Calculated properties

TASK gives interstitial H near the interface of amorphous Al2O3 on SnO(001) (0.2 Å into the SnO from interface 1, bonded to 1 O at charge +1, bonded to 1 Sn at charge -1) (remark: one site in one model; the same calculation in HSE06 missed its lab check) a +1/-1 trap level above the SnO valence band edge of 0.28 eV.